DFT results

formula & space group & system & functional & remark & cell volume per atom [Å^3/atom] \\
\hline
ordered In0.5Al0.5P0.5As0.5 & P3m1 & - & PET-OMAD-S (machine-learned potential) & - & 24.1 \\
Zn5STe4 & R3m & - & DFT-PBE & - & 27.6 \\
MnFeCo2 & I-4m2 & - & PET-OMat-S (machine-learned potential) & not the ground state & 10.9 \\
VHf7Si8 & Pmmm & - & PET-OMAD-S (machine-learned potential) & - & 16.7 \\
Cd3SeTe2 & Imm2 & -1.5% biaxial strain in the (010) plane & WC & - & 31.8 \\
Ni3PtSi4 & Pm & - & DFT-r2SCAN & - & 12.7 \\
FeMn2PtNi4 & P4mm & - & DFT-PBE & - & 12.4 \\
Ti2CdN2 & P4mm & - & DFT-PBE & - & 16.6 \\